First-principles data

a-InGaZnO$_{4}$ model prepared by cooling at 3 K/ps, Ga atom (neighbours O at 1.83, 1.87, 1.88 and 1.91 Å; nearest metal Zn at 2.98 Å; 4.57 Å from the defect) at an O vacancy (charge +1; the missing O was bonded to 2 Ga and 2 Zn; nearest metals Ga at 1.8 Å, Zn at 2.0 Å, Zn at 2.3 Å, Ga at 2.4 Å and Ga at 3.6 Å) / r2SCAN meta-GGA (remark: not checked against measurements; a learned potential made the glass; this method's Ga and In couplings were 30 to 70% too small in two measured radicals; the isotropic part lacks core polarization; this form is never the stable one in HSE06) / isotropic average Tr(A)/3 of the ⁶⁹Ga hyperfine tensor 64.4 MHz / smallest-magnitude principal value of the ⁶⁹Ga hyperfine tensor 62.0 MHz / ⁶⁹Ga hyperfine principal value (intermediate in magnitude) 62.2 MHz / ⁶⁹Ga hyperfine tensor eigenvalue of greatest magnitude 68.9 MHz